Simulation summary

[DFT (LDA)] Zn2GaAl3O8 (Cm): electron effective mass m* = 0.31 m0
[DFT-PBEsol] ScAlO3 (R32), ε_[0001] = +1%, uniaxial (remark: doubtful): electron effective mass m* = 1.81 m0
[rev-vdW-DF2] Ge2BiAsTe5 (P3m1) (remark: doubtful: the gap is so narrow that the bands may be inverted): electron effective mass m* = 0.09 m0
[PBE+U] cubic perovskite BaTiO3, ε_[001] = +4.5%, uniaxial: electron effective mass m* = 0.69 m0 [experimental value: unstrained BaTiO3 (phase not stated): electron mass 10 m_e (smallest effective mass, slightly oxygen-deficient)]